Q: What does r2SCAN+rVV10 give for the reaction Ca(OCH3)* + F* + CH3OH(g) → Ca(OCH3)2* + HF(g) at a top Ca atom (originally bonded to 7 F) on CaF2(111) surface (surface unit cell of 1.52 nm²) (remark: not checked against measurements)?
A: The energy change on ligand uptake is 0.81 eV.

Q: What does rev-vdW-DF2//r2SCAN+rVV10 give for the reaction Hf(dmae)* + F* + Hdmae(g) → Hf(dmae)2* + HF(g) (dmae = 2-dimethylaminoethoxide) at a top Hf atom (originally bonded to 6 F) on HfF4(100) surface (surface unit cell of 1.52 nm²) (remark: not checked against measurements; a state may be metastable)?
A: The energy change on ligand uptake is 0.19 eV.

Task: estimate the r2SCAN+rVV10 result for the reaction Ga(OCH3)* + F* + Si(CH3)3(OCH3)(g) → Ga(OCH3)2* + SiF(CH3)3(g) at a top Ga atom (originally bonded to 6 F) on GaF3(01-12) surface at a six-coordinate site (surface unit cell of 2.01 nm²) (remark: not checked against measurements; a state may be metastable).
Answer: energy change on ligand uptake -0.58 eV

Q: What does r2SCAN+rVV10 give for the reaction Zr(acac)2* + F* + Hacac(g) → Zr(acac)3* + HF(g) at a top Zr atom (originally bonded to 6 F; already out on the surface, 6.4 Å from its lattice site) on fluorinated m-ZrO2(-111) with 18.0 F/nm² (reconstructed surface, 1.33 nm² cell) (remark: not checked against measurements; crowded by its periodic images; the surface has many rebuilt forms, and lower ones may exist; the surface is metastable, as it has a lower form)?
A: The energy change on ligand uptake is -0.01 eV.

Q: What does RPBE//r2SCAN+rVV10 give for the reaction Zr* + THF(g) → Zr(THF)* at the added Zr atom (originally bonded to 6 F) on β-ZrF4(100) decorated with a single ZrF4 unit (surface unit cell of 1.54 nm²) (remark: not checked against measurements)?
A: The energy change on ligand uptake is -0.57 eV.

Task: estimate the r2SCAN+rVV10 result for the reaction Sr* + NH3(g) → Sr(NH3)* at a top Sr atom (originally bonded to 7 F) on SrF2(111) surface (surface unit cell of 1.29 nm²) (remark: not checked against measurements).
Answer: energy change on ligand uptake -0.55 eV